{"formula": "Al3CHf6N2", "sg": "C2/m", "xc": "optB88-vdW", "remark": "doubtful: it includes the strain energy of another functional's geometry", "energy of mixing from Hf2AlN and Hf2AlC in the R-3m structure [meV/atom]": -22.64}